Simulation summary

Nb1 S1 Se3 Te2 Zr2 (Cm)
functional: rev-vdW-DF2
E_f: -1.1 eV atom⁻¹